Task: estimate the Boltzmann equation in r²SCAN, with Ag's mass set to 63.5 result for ordered AgAlTe₀.₅S₁.₅ (No. 5) (temperature: 300, mass of: Ag, mass: 63.5).
Answer: κl,avg (300 K, BTE, r2SCAN, mass of one element modified) 0.95 W m⁻¹ K⁻¹, largest principal value of the r2SCAN BTE lattice thermal conductivity tensor at 300 K with the mass of one element artificially altered 1.08 W m⁻¹ K⁻¹, smallest principal component of the lattice thermal conductivity tensor at 300 K from the Boltzmann transport equation with r²SCAN and a modified mass for one element 0.88 W m⁻¹ K⁻¹, κL,max/κL,min at 300 K (r²SCAN, BTE, mass of one element modified) 1.23, isotopically pure average lattice thermal conductivity at 300 K (r2SCAN, BTE, one element's mass changed) 0.96 W m⁻¹ K⁻¹ and mean relative phonon linewidth at 300 K (BTE, r2SCAN, one element's mass changed) 5.02 %